Within MS2, tristrontium tungstate in No. 12 ((010) in-plane biaxial strain of +2%, no out-of-plane cell relaxation) is found to have a hole eff. mass (directional harmonic avg.) of 2.692 m_0. Cu3Al3SiSe8 in No. 81 was studied in r²SCAN, where its cell volume per atom equals 22 A^3/atom.